Relaxed structures from a DFT study of interstitial H near the interface of amorphous La2O3 on amorphous SiO2

They can include metastable forms and reference structures, such as a clean host or a free molecule. Learned potentials proposed many of the starting structures, and made any amorphous part.

A periodic cell (La72O248Si70), relaxed in HSE06:
390
Lattice="11 11 0 -11 11 0 0 0 26.0342" pbc="T T T"
Si 1.349 3.878 0.067
La -6.109 10.428 0.105
La 4.891 10.428 0.105
Si 1.349 14.878 0.067
O -5.323 8.098 0.267
O 5.677 8.098 0.267
O 0.966 8.17 0.328
O 0.966 19.17 0.328
La -9.676 11.868 0.474
La 1.323 11.868 0.474
O -3.599 10.802 0.602
O 7.401 10.802 0.602
La -2.298 3.002 0.779
O -1.035 11.404 0.842
O 9.965 11.404 0.842
La -2.298 14.002 0.779
O 0.095 3.249 0.869
O 2.707 3.343 0.85
La -0.684 6.449 0.906
O 0.095 14.249 0.869
O 2.707 14.343 0.85
La -0.684 17.449 0.906
O -7.996 10.476 1.11
O 3.004 10.476 1.11
La 2.8 6.992 1.389
La 2.8 17.992 1.389
O -4.903 14.284 1.552
O 6.097 14.284 1.552
O -2.21 4.95 2.201
O -2.21 15.95 2.201
O -1.513 8.213 2.54
La -3.749 8.984 2.5
La 7.251 8.984 2.5
O -5.63 10.569 2.46
O 5.37 10.569 2.46
O -1.513 19.213 2.54
O 0.905 6.116 2.585
O 0.905 17.116 2.585
La -4.526 5.32 2.807
La -4.526 16.32 2.807
O 4.105 5.695 2.927
O -9.707 11.936 2.942
O 1.293 11.936 2.942
O -2.408 13.044 2.854
O 8.592 13.044 2.854
O 4.105 16.695 2.927
La 2.723 3.814 3.339
La -0.939 11.06 3.3
La 10.061 11.06 3.3
La 2.723 14.814 3.339
O -8.232 8.276 3.374
O 2.768 8.276 3.374
La -4.66 12.539 3.415
La 6.34 12.539 3.415
La -7.898 10.585 3.48
La 3.101 10.585 3.48
O -4.627 7.487 4.034
O 6.373 7.487 4.034
O -6.908 13.241 4.113
O 4.092 13.241 4.113
La -1.401 3.884 4.227
La 0.162 7.548 4.204
La -1.401 14.884 4.227
La 0.162 18.548 4.204
O -3.063 10.228 4.365
O 7.937 10.228 4.365
O -4.027 4.098 4.573
O -4.027 15.098 4.573
O 0.377 9.808 4.83
O 0.376 20.808 4.83
O 0.983 3.648 4.872
La -7.005 7.107 4.948
La 3.995 7.107 4.948
O 0.983 14.648 4.872
O -0.895 1.634 5.054
O -0.895 12.634 5.054
O 3.554 4.897 5.607
O -1 5.774 5.632
O 3.554 15.897 5.607
O -1 16.774 5.632
O -4.633 12.453 5.726
O 6.367 12.453 5.726
La 1.228 1.521 5.784
La 1.228 12.521 5.784
O -8.008 10.734 5.985
O 2.992 10.734 5.985
O 1.781 7.326 6.058
La -3.664 8.541 6.09
La 7.336 8.541 6.09
O 1.781 18.326 6.058
La -5.673 14.465 6.168
La 5.326 14.465 6.168
La -2.539 11.971 6.496
La 8.461 11.971 6.496
La 1.412 5.114 6.758
La 1.412 16.114 6.758
O -5.811 8.177 6.859
O 5.189 8.177 6.859
La 1.325 9.422 7.011
La 1.325 20.422 7.011
O -2.289 3.076 7.579
O -3.687 10.294 7.64
O 7.313 10.294 7.64
O -2.289 14.076 7.579
O 1.433 2.762 7.742
La -2.225 5.579 7.744
La -6.184 10.549 7.709
La 4.816 10.549 7.709
O -0.46 10.965 7.662
O 10.54 10.965 7.662
O 1.433 13.762 7.742
La -2.225 16.579 7.744
O -2.273 7.866 7.808
O -2.273 18.866 7.808
O -4.746 4.934 8.064
O -4.746 15.934 8.064
O -6.025 13.024 8.271
O 4.975 13.024 8.271
O -0.11 5.247 8.602
O -0.11 16.247 8.602
O -8.233 9.922 8.671
O 2.767 9.921 8.671
O 2.892 5.41 8.836
O 2.892 16.41 8.836
La -6.18 6.787 9.038
La 4.82 6.787 9.038
La -1.735 9.733 9.149
La 9.265 9.733 9.149
La -0.476 2.879 9.232
La -4.012 13.948 9.242
La -0.476 13.879 9.232
La 6.988 13.947 9.242
La -7.868 13.955 9.366
La 3.132 13.955 9.366
O -5.854 9.146 9.813
O 5.146 9.146 9.813
O -2.128 12.355 10.016
O 8.872 12.355 10.016
O -2.434 4.492 10.127
O -2.434 15.492 10.127
La 1.16 6.107 10.43
La 1.16 17.107 10.43
O 0.024 8.474 10.488
O 0.023 19.474 10.488
O 1.143 3.696 10.735
O 1.143 14.696 10.735
La -8.105 9.839 10.88
La 2.895 9.839 10.88
O -8.361 12.235 10.907
O 2.64 12.235 10.907
O -4.875 6.574 11.093
O 6.125 6.574 11.093
O 3.189 7.273 11.117
O 3.189 18.273 11.117
O -2.533 9.815 11.408
O 8.467 9.815 11.408
O -6.844 14.807 11.508
O 4.156 14.806 11.508
O -4.492 13.402 11.55
O 6.508 13.402 11.55
La -4.635 8.843 11.68
La 6.365 8.842 11.68
La -2.983 5.339 12.104
La -2.983 16.339 12.104
La -2.484 12.144 12.192
La 8.516 12.144 12.192
O -6.138 10.541 12.434
O 4.861 10.541 12.434
Si -5.628 14.173 12.393
Si 5.372 14.173 12.393
La 1.994 2.601 12.563
O -0.317 6.256 12.642
La -0.737 8.736 12.627
La 1.994 13.601 12.563
O -0.318 17.256 12.642
La -0.737 19.736 12.627
La 4.245 6.095 12.763
La 4.245 17.095 12.763
O 0.013 1.477 12.989
O -9.457 9.693 13.037
O 1.543 9.693 13.037
O 0.013 12.477 12.989
O -2.174 3.37 13.228
O 1.963 5.054 13.214
O -2.174 14.37 13.228
O -5.006 15.445 13.162
O 5.994 15.445 13.162
O 1.963 16.054 13.214
O -2.815 7.579 13.35
O -6.397 13.089 13.379
O 4.603 13.089 13.379
O -2.815 18.579 13.35
Si -6.266 11.485 13.709
Si 4.734 11.485 13.709
Si 0.582 5.619 13.831
Si 0.582 16.619 13.831
O -5.313 7.683 13.87
O 5.687 7.683 13.87
O -1.497 10.699 13.966
O 9.503 10.699 13.966
Si -0.407 0.79 14.405
Si -0.407 11.79 14.405
Si -8.964 10.194 14.474
Si 2.036 10.194 14.474
O -7.683 11.205 14.451
O 3.317 11.206 14.451
Si -3.868 7.735 14.582
Si 7.132 7.735 14.582
O -4.925 11.344 14.64
O 6.075 11.344 14.64
Si -1.547 3.491 14.698
O -0.244 4.479 14.655
Si -1.547 14.491 14.698
O -0.244 15.479 14.655
O 0.952 6.818 14.922
O 0.952 17.818 14.922
O -10.139 11.093 15.178
O 0.861 11.092 15.178
O -1.062 2.04 15.268
O -8.498 8.893 15.339
O 2.502 8.893 15.339
O -1.062 13.04 15.268
O 3.532 6.361 15.418
O -3.655 9.149 15.365
O 7.345 9.149 15.365
O 3.532 17.361 15.418
O -2.706 4.109 15.674
O -3.572 6.594 15.704
Si 2.231 7.363 15.739
O -2.706 15.109 15.674
O -3.572 17.595 15.704
Si 2.231 18.363 15.739
Si -4.294 10.518 15.895
Si 6.706 10.518 15.895
O -5.337 15.772 16.188
O 5.663 15.772 16.188
Si -3.738 5.143 16.367
Si -3.738 16.143 16.367
Si 4.249 5.426 16.596
Si 4.249 16.426 16.596
O -3.18 11.398 16.677
O 7.82 11.398 16.677
O -5.518 10.223 16.909
O 5.482 10.223 16.909
O 3.135 4.309 16.962
O 3.135 15.309 16.962
O 2.098 7.345 17.354
O 2.098 18.345 17.354
O 0.995 2.883 17.735
O 0.995 13.883 17.735
O 4.489 6.422 17.847
O 4.489 17.422 17.847
O -3.37 5.159 17.96
Si -2.695 12.151 18.016
Si 8.305 12.151 18.016
O -3.37 16.159 17.96
O -1.087 1.333 18.109
O -1.087 12.333 18.109
Si 2.401 3.536 18.179
O -3.405 13.595 18.174
O 7.595 13.595 18.174
Si 2.401 14.536 18.179
Si 3.342 7.434 18.404
Si 3.342 18.434 18.404
O -7.075 8.913 18.534
O 3.925 8.913 18.534
Si -5.798 9.877 18.452
Si 5.202 9.877 18.452
O -7.574 13.378 18.625
O 3.427 13.377 18.625
Si -0.223 2.544 18.752
Si -0.223 13.544 18.752
O -1.209 3.827 18.903
Si -2.829 3.941 18.88
O -1.209 14.827 18.903
Si -2.829 14.941 18.88
O -4.47 9.16 19.083
O 6.53 9.16 19.083
O -6.153 11.233 19.26
O 4.847 11.233 19.26
O -3.126 11.348 19.336
O 7.874 11.348 19.336
O 1.983 4.535 19.392
O 1.983 15.535 19.392
O 2.874 6.937 19.838
Si -7.218 12.313 19.783
Si 3.782 12.313 19.783
O 2.873 17.936 19.838
Si -3.383 9.929 20.016
Si 7.617 9.929 20.016
O 0.385 2.167 20.215
O -1.941 9.221 20.246
O 9.059 9.221 20.246
O 0.385 13.167 20.215
O -8.553 11.544 20.27
O 2.447 11.545 20.27
O -3.333 4.056 20.41
O -3.333 15.056 20.41
Si 2.518 5.535 20.541
Si 2.518 16.535 20.541
O -6.583 13.176 20.998
O 4.417 13.176 20.998
O 3.849 4.825 21.104
Si -9.877 12.011 21.089
Si 1.122 12.011 21.089
O 3.849 15.825 21.104
O 0.335 8.212 21.211
O 0.068 10.804 21.18
O 0.335 19.212 21.211
O 0.068 21.804 21.18
Si -0.73 9.418 21.329
Si -0.73 20.418 21.329
O -4.147 10.173 21.408
O 6.853 10.173 21.408
O 1.497 5.943 21.738
O 1.497 16.943 21.738
Si -6.585 14.534 21.868
Si 4.415 14.534 21.868
Si -3.523 3.824 21.991
Si -3.523 14.824 21.991
O 2.868 8.108 22.237
O 2.868 19.108 22.237
Si 1.349 7.494 22.254
Si 1.349 18.494 22.254
O -5.101 14.872 22.352
O 5.899 14.872 22.352
O -9.341 12.546 22.521
O 1.659 12.546 22.521
O -2.973 13.376 22.506
O 8.027 13.376 22.506
O -2.837 5.014 22.819
O -1.442 9.421 22.766
O -2.837 16.014 22.819
O -1.442 20.421 22.766
Si -4.685 10.104 22.894
Si 6.315 10.104 22.894
O -6.237 9.7 23.072
O 4.763 9.7 23.072
O -7.465 14.315 23.209
O 3.535 14.314 23.209
Si -7.124 8.39 23.448
Si 3.876 8.39 23.448
O -4.608 11.555 23.598
O 6.392 11.555 23.598
O -3.824 9.03 23.734
O 7.176 9.03 23.734
O -6.103 7.206 23.817
O 4.897 7.206 23.817
O 0.843 7.781 23.756
Si -8.524 13.181 23.777
Si 2.476 13.181 23.777
O 0.843 18.781 23.756
Si -2.244 8.713 23.947
Si -3.442 12.665 23.899
Si 7.558 12.665 23.899
Si -2.244 19.713 23.947
O -1.999 7.139 24.02
O -1.999 18.139 24.02
Si -2.691 5.69 24.28
Si -2.691 16.689 24.28
O -2.206 11.877 24.61
O 8.794 11.877 24.61
O 1.377 2.981 24.678
O 1.377 13.981 24.678
O -7.948 8.705 24.82
O 3.052 8.705 24.82
O -10.043 10.34 24.775
O 0.957 10.34 24.775
O -7.627 12.323 24.807
O 3.373 12.323 24.807
O -4.028 13.72 24.935
O 6.972 13.72 24.935
O -4.134 5.983 24.989
Si 1.348 8.829 24.956
O -4.134 16.983 24.989
Si 1.348 19.829 24.956
O -1.804 4.911 25.329
Si -5.488 6.835 25.298
Si 5.512 6.835 25.298
O -1.804 15.911 25.329
O -1.823 9.32 25.378
O 9.176 9.32 25.378
La -6.145 14.491 25.742
La 4.855 14.491 25.742
O 1.352 5.452 25.94
Si -2.17 10.832 25.902
Si 8.83 10.832 25.902
O 1.352 16.452 25.94
O 4.538 5.767 26.007
O 4.538 16.767 26.007

A periodic cell (HLa72O248Si70, charge +2, net moment 1 μB), relaxed in HSE06:
391
Lattice="11 11 0 -11 11 0 0 0 26.0342" pbc="T T T"
La 4.87 10.459 0.02
Si 1.467 14.822 0.039
Si 1.376 3.896 0.1
La -6.049 10.45 0.086
O 4.697 16.746 0.094
O -5.297 8.124 0.309
O 5.7 8.131 0.267
O 0.991 8.2 0.317
O 0.938 19.076 0.354
La -9.653 11.849 0.49
La 1.354 11.813 0.479
O -3.556 10.795 0.62
O 7.393 10.887 0.577
La -2.229 3.046 0.71
O 2.753 3.355 0.848
O -1.005 11.433 0.839
O 9.966 11.463 0.824
La -2.292 13.96 0.759
La -0.479 17.143 0.779
La -0.641 6.505 0.897
O 2.765 14.225 0.861
O 0.128 14.433 0.858
O 0.14 3.289 0.951
O 3.011 10.403 1.116
O -7.93 10.478 1.11
La 2.832 7.07 1.401
La 2.895 18.076 1.395
O -4.884 14.34 1.524
O 6.127 14.271 1.523
O -2.212 5.039 2.163
O -2.134 15.971 2.162
O 5.358 10.716 2.403
La 7.186 9.124 2.479
O -5.561 10.585 2.477
O 0.924 6.189 2.596
O -1.425 8.375 2.611
La -3.716 9.012 2.577
O 1.025 17.07 2.563
La -4.477 16.401 2.715
La -4.521 5.347 2.763
O -2.388 13.042 2.834
O 8.612 13.114 2.787
O 4.161 5.76 2.921
O 1.315 11.893 2.945
O 4.132 16.736 2.949
O -1.586 19.655 2.882
O -9.727 11.851 2.956
La 2.814 3.858 3.307
La -0.912 11.028 3.314
La 10.006 11.068 3.299
La 6.398 12.649 3.266
La 2.673 14.903 3.328
O -8.249 8.33 3.371
O 2.844 8.335 3.415
La -4.666 12.631 3.355
La 3.155 10.617 3.475
La -7.801 10.651 3.468
O 6.415 7.554 3.958
O -6.969 13.136 4.025
La -1.278 3.927 4.146
O -4.58 7.454 4.065
La 0.194 18.638 4.137
La 0.214 7.579 4.249
O 4.162 13.293 4.195
La -1.417 14.9 4.229
O 7.687 10.595 4.42
O -3.004 10.193 4.483
O 6.927 14.939 4.5
O -4.039 15.182 4.502
O 1.058 3.664 4.801
O 0.95 14.648 4.826
La 4.109 7.135 4.945
O -0.918 1.737 5.042
La -7.022 7.19 4.973
O 0.458 9.841 4.964
O -0.894 12.616 5.048
O 0.221 20.876 4.987
O 3.44 16.006 5.544
O 3.634 4.914 5.58
O -0.899 5.77 5.623
O -4.558 12.565 5.636
O -0.992 16.822 5.58
La 1.251 1.499 5.664
La 1.229 12.505 5.793
La 7.543 8.52 6
O -8.01 10.649 5.992
La 5.203 14.556 6.019
O 1.735 18.419 6.016
O 1.864 7.337 6.076
O 3.075 10.751 6.144
La -3.579 8.513 6.178
La -5.585 14.538 6.205
La -2.566 11.967 6.45
La 8.431 12.05 6.483
La 1.532 5.078 6.731
La 1.309 16.194 6.691
O 5.439 8.133 6.794
O -5.747 8.085 6.936
O 6.188 12.682 6.907
La 1.465 9.398 7.049
La 1.264 20.448 7.048
O 1.589 2.719 7.626
O -2.171 3.147 7.615
O 7.457 10.228 7.579
O -3.651 10.289 7.65
O 1.63 13.852 7.642
O -2.248 14.061 7.579
La 5.042 10.524 7.674
La -1.966 5.616 7.822
O -2.028 7.951 7.823
La -6.198 10.48 7.765
O -0.205 11.228 7.761
O 10.521 11.284 7.788
La -2.249 16.582 7.796
O -2.089 18.893 7.785
O -4.732 15.893 8.034
O -5.924 12.958 8.265
O 5.329 15.349 8.324
O 0.016 5.202 8.612
O -0.168 16.148 8.571
O 3.16 9.106 8.668
O -8.254 9.852 8.686
O 2.958 5.313 8.839
O 2.678 16.615 8.808
La -0.357 2.562 9.043
La 4.75 6.817 9.029
La -6.364 6.834 9.143
La -0.331 13.718 9.075
La 9.273 9.768 9.178
La -1.588 9.885 9.185
La 6.943 13.846 9.164
O 4.879 12.354 9.318
La -7.78 13.863 9.34
La -3.942 13.926 9.271
La 3.241 14.268 9.284
O -5.908 9.168 9.843
O 5.047 9.194 9.762
O -2.765 4.741 9.954
O -2.042 12.354 10.029
O 8.878 12.364 10.043
H 4.46 12.056 10.141
O -2.532 15.594 10.136
La 1.03 17.109 10.428
La 1.275 5.884 10.491
O 0.256 8.925 10.528
O -0.021 19.526 10.512
O 1.217 14.685 10.612
O 1.169 3.562 10.659
O 2.53 12.113 10.817
La -8.156 9.807 10.92
La 2.605 9.778 10.926
O -8.354 12.174 10.873
O -5.023 6.626 11.138
O 6.08 6.651 11.099
O 3.094 18.264 11.113
O 3.175 7.2 11.154
O -2.498 9.815 11.383
O 8.381 9.821 11.392
O -6.84 14.765 11.486
O 4.1 14.812 11.534
O -4.483 13.348 11.562
O 6.546 13.535 11.564
La -4.637 8.876 11.696
La 6.306 8.852 11.75
La -3.123 5.339 12.042
La -2.988 16.365 12.135
La -2.431 12.169 12.219
La 8.49 12.19 12.212
O 4.734 10.498 12.427
Si -5.626 14.138 12.38
Si 5.345 14.205 12.401
La 1.998 2.54 12.538
O -6.179 10.511 12.467
La 2.004 13.56 12.454
O -0.306 6.309 12.578
La -0.747 8.773 12.657
O -0.402 17.264 12.672
La -0.787 19.763 12.659
La 4.251 6.068 12.8
La 4.169 17.128 12.818
O -0.001 1.469 12.974
O 0.038 12.479 13.034
O 1.913 5.031 13.121
O -9.499 9.694 13.067
O 1.528 9.683 13.122
O -5.008 15.423 13.135
O -2.178 3.422 13.179
O -2.162 14.378 13.232
O 5.902 15.483 13.206
O 1.883 16.044 13.176
O -2.856 7.59 13.32
O 4.597 13.055 13.328
O -2.872 18.63 13.343
O -6.413 13.072 13.371
Si -6.292 11.473 13.733
Si 4.695 11.459 13.7
Si 0.562 5.643 13.779
Si 0.532 16.621 13.841
O -5.347 7.714 13.871
O 5.659 7.704 13.901
O -1.477 10.699 13.979
O 9.465 10.726 13.966
Si -0.433 0.812 14.403
Si -0.394 11.794 14.448
Si -9.002 10.204 14.503
O -7.724 11.221 14.461
O 3.304 11.224 14.502
O -0.278 4.537 14.625
Si -3.895 7.746 14.571
Si 7.109 7.744 14.611
Si 2.036 10.201 14.552
O 6.067 11.291 14.583
Si -1.573 3.538 14.662
O -4.955 11.346 14.665
Si -1.562 14.492 14.719
O -0.283 15.505 14.703
O 0.974 6.836 14.862
O 0.931 17.832 14.911
O -1.088 2.083 15.227
O -10.18 11.111 15.192
O 0.85 11.089 15.247
O -3.663 9.16 15.35
O -1.082 13.037 15.285
O 3.516 6.335 15.408
O -8.538 8.908 15.372
O 2.518 8.895 15.393
O 7.345 9.14 15.409
O 3.496 17.372 15.43
O -2.746 4.123 15.636
O -3.6 6.606 15.688
Si 2.227 7.353 15.738
O -2.744 15.08 15.679
O -3.574 17.571 15.687
Si 2.192 18.372 15.76
Si -4.318 10.511 15.913
Si 6.692 10.525 15.886
O -5.355 15.764 16.174
O 5.632 15.786 16.19
Si -3.767 5.154 16.351
Si -3.758 16.126 16.371
Si 4.234 5.41 16.598
O 7.792 11.437 16.646
Si 4.217 16.428 16.605
O -3.207 11.382 16.709
O -5.547 10.2 16.915
O 5.466 10.241 16.898
O 3.127 4.291 16.966
O 3.1 15.31 16.955
O 2.083 7.307 17.351
O 2.059 18.338 17.373
O 0.981 2.887 17.733
O 0.965 13.881 17.747
O 4.482 6.415 17.838
O -3.38 5.165 17.938
O 4.452 17.416 17.862
Si 8.289 12.162 18
O -3.396 16.145 17.962
O -1.104 1.348 18.081
Si -2.722 12.135 18.05
O -1.114 12.325 18.14
Si 2.39 3.523 18.184
O -3.436 13.579 18.2
O 7.573 13.601 18.186
Si 2.378 14.53 18.176
Si 3.333 7.426 18.395
Si 5.195 9.873 18.44
Si 3.307 18.428 18.422
O -7.109 8.906 18.55
O 3.917 8.906 18.511
Si -5.826 9.862 18.461
O -7.593 13.358 18.635
O 3.417 13.376 18.608
Si -0.242 2.549 18.745
Si -0.248 13.541 18.772
O -1.226 3.833 18.901
Si -2.844 3.954 18.871
O -1.242 14.817 18.933
Si -2.862 14.93 18.894
O -4.491 9.141 19.076
O 6.524 9.152 19.069
O -6.175 11.217 19.275
O 4.847 11.228 19.252
O 7.88 11.328 19.307
O 1.983 4.526 19.398
O -3.151 11.329 19.373
O 1.975 15.524 19.399
O 2.872 6.934 19.834
Si -7.238 12.3 19.798
Si 3.78 12.311 19.761
O 2.848 17.93 19.861
Si -3.41 9.895 20.023
Si 7.621 9.915 19.997
O 0.36 2.163 20.208
O 2.446 11.538 20.241
O 0.38 13.17 20.229
O -1.962 9.193 20.253
O 9.061 9.207 20.255
O -8.573 11.542 20.303
O -3.354 4.095 20.399
O -3.387 15.055 20.418
Si 2.525 5.53 20.537
Si 2.496 16.521 20.553
O -6.603 13.168 21.013
O 4.414 13.173 20.982
O 3.862 4.827 21.098
O 0.068 10.789 21.133
Si -9.907 12.019 21.1
Si 1.124 11.992 21.065
O 3.819 15.814 21.141
O 0.331 8.202 21.213
O 0.361 19.226 21.231
O 0.039 21.813 21.203
Si -0.735 9.41 21.311
Si -0.732 20.411 21.34
O -4.193 10.094 21.417
O 6.863 10.17 21.394
O 1.51 5.939 21.741
O 1.472 16.928 21.752
Si -6.607 14.53 21.875
Si 4.412 14.518 21.867
Si -3.53 3.848 21.976
Si -3.556 14.833 22
Si 1.361 7.491 22.242
O 2.884 8.106 22.227
Si 1.35 18.477 22.273
O 2.885 19.061 22.297
O -5.128 14.844 22.4
O 5.893 14.874 22.355
O 1.678 12.489 22.511
O -9.39 12.565 22.54
O -2.972 13.402 22.528
O 8.032 13.397 22.473
O -2.845 5.03 22.818
O -1.428 9.462 22.76
O -2.897 16.062 22.801
O -1.434 20.385 22.784
Si -4.681 10.059 22.918
Si 6.334 10.107 22.879
O 4.779 9.708 23.07
O -6.225 9.654 23.184
O -7.51 14.338 23.209
O 3.557 14.252 23.225
Si 3.899 8.387 23.429
Si -7.12 8.333 23.518
O -4.586 11.526 23.591
O 6.414 11.562 23.582
O 7.179 9.032 23.736
O 4.929 7.213 23.816
O 0.868 7.783 23.75
O -3.793 9.009 23.763
Si 2.509 13.093 23.762
Si -8.557 13.198 23.785
O 0.827 18.743 23.778
O -6.092 7.152 23.893
Si -2.202 8.724 23.939
Si -3.437 12.65 23.898
Si 7.576 12.683 23.864
O -1.92 7.155 23.975
Si -2.245 19.714 23.978
O -2.006 18.137 24.105
Si -2.621 5.716 24.26
Si -2.715 16.684 24.278
O -2.191 11.879 24.617
O 8.817 11.911 24.581
O 1.357 2.989 24.719
O 1.416 13.872 24.7
O 3.079 8.707 24.806
O -10.041 10.285 24.845
O 0.992 10.348 24.755
O 3.416 12.235 24.79
O -7.645 12.336 24.799
O -7.964 8.626 24.885
Si 1.377 8.834 24.933
O 6.998 13.746 24.903
O -4.026 6.05 25.031
O -4.042 13.672 24.959
O -4.141 16.958 25.037
Si 1.332 19.768 24.992
O -1.711 4.934 25.291
Si 5.522 6.859 25.308
O -1.809 15.828 25.255
Si -5.405 6.843 25.355
O -1.777 9.32 25.378
O 9.157 9.357 25.398
La -6.138 14.538 25.685
La 4.895 14.496 25.686
Si -2.136 10.829 25.904
Si 8.833 10.882 25.886
O 1.586 16.389 25.85
O 1.382 5.472 25.981
O 4.53 5.812 26.024
